Simulation summary

Q: What does LDA give for the (010) facet of Ga3NPAs (space group Imm2) (slab thickness = 7.4 Å) (remark: doubtful: it includes the strain energy of another functional's geometry)?
A: The surface formation energy is 0.84 J m⁻².